DFT results

amorphous HfO2 with 2 Cl substituted for each O at 2.5 per nm², from the bare surface, recoil ejection of HfCl4 from the surface, outward-normal kick to the whole HfCl4 group incl. shared ligands, 2 Hf-O and 4 Cl-Hf bonds to the surface, Hf 2.38 Å below the highest atom, 1.19 nm² cell, 0 K / r²SCAN molecular dynamics (remark: not checked against measurements; may be off, as the trajectory didn't conserve energy well; a learned potential made the glass; the threshold for a recoil of one of its atoms alone could be quite different) / threshold recoil energy 12.3 eV / ratio of the threshold recoil energy to the frozen-atom removal energy 0.87
bare, siloxane-bridged (0001) surface of α-quartz SiO2, reaction ZrCl4 → ZrCl3* + Cl* (dissociative adsorption), A_cell = 1.44 nm² / r²SCAN+rVV10 (remark: charges from the smooth valence density) / total Bader charge of the atoms that came from the gas (at the transition state) -0.02 e